Computed values

When Sr2Cd4AlInSi2 (C2) is calculated with DFT (r2SCAN), the min. In–1NN distance is 2.837 Å and the maximum first-shell bond length around indium is 3.180 Å.
We ran DFT (PBEsol) on CdMgS$_3$Zn (R3m) and found that its electron band mass is 0.18 m_0.
We ran DFT (r2SCAN) on LiAgAl2Se3Te (P1) and found that its average volume per atom is 25.4 A^3/atom.
We ran DFT (PBEsol) on In$_4$P$_3$Sb (Amm2) (-0.75% biaxial strain in the (100) plane) and found that its ΔE vs. the undeformed cell is 1.109 meV/atom and its mean in-plane stress (negative in compression) is -0.862 GPa.
We ran DFT (PBEsol) on FLuO (Pnma) (on the lattice of ScOF) and found that its mean nearest-neighbour distance is 2.129 Å and its mean distance between the lutetium site and the 7 closest atoms is 2.164 Å.
We ran DFT (r2SCAN) on F$_2$Ga$_2$MoO$_8$W (P$\bar{4}$m2) (-0.8% uniaxial strain along [100]) and found that its frequency of the lowest Γ-point optical mode (negative values denote imaginary frequencies) is -86.03 cm-1.
When O$_2$SScY (P4mm) is calculated with DFT (PBEsol) (remark: without LO-TO splitting), the top zone-centre optical mode is 571 cm-1.
When Ca$_2$SSe$_2$Sr (Immm) (-3.6% biaxial strain in the (001) plane) is calculated with hybrid DFT (HSE06), the frequency of the lowest Γ-point optical mode (negative values denote imaginary frequencies) is 109.1 cm-1.